DFT results

hydroxylated (-111) face of monoclinic-phase ZrO2 bearing 4.5 bridging OH groups per square nanometer, Mo atom (bonded to O and 4 Cl, and to 2 O of the surface) of intact adsorbed MoOCl4, at a coverage of 0.75/nm² by r2SCAN+rVV10 (remark: a bond of the surface opens) -> bond length Mo-O 1.68 Å, shortest bond length Mo-Cl 2.33 Å, longest bond length Mo-Cl 2.60 Å, shortest bond length Mo-O (to the surface) 2.06 Å, longest bond length Mo-O (to the surface) 2.07 Å, height above the adsorbate-free surface's top heavy atom 1.3 Å
adsorbate-free Ge(100) with buckled Ge-Ge dimers in a p(2×2) arrangement, Mo atom (bonded to O and 4 Cl) of intact adsorbed MoOCl4, at a coverage of 0.78/nm² by r2SCAN+rVV10 (remark: at best metastable, as a reacted form is lower) -> bond length Mo-O 1.63 Å, shortest bond length Mo-Cl 2.40 Å, longest bond length Mo-Cl 2.50 Å, height above the adsorbate-free surface's top heavy atom 1.9 Å
Mo(110), with half a layer of O in threefold hollows (2×1), surface Mo atom (bonded to O and 10 Mo, and to O of the adsorbate; 1.1 Å below the adsorbate-free surface's top heavy atom; one of 3 alike) beside reacted Ti(OiPr)4 (split into C9H21O3Ti (on Mo and O) and C3H7O (on Mo)), coverage 0.55 per nm² by r2SCAN+rVV10 (remark: other products may be lower) -> bond length Mo-O 2.05 Å, shortest bond length Mo-Mo 2.61 Å, longest bond length Mo-Mo 3.17 Å, bond length Mo-O (to the adsorbate) 2.11 Å